First-principles data

Task: estimate the r²SCAN result for Pd3CeAs2 (C2/m).
Answer: largest spin moment within a sphere 0.95 μB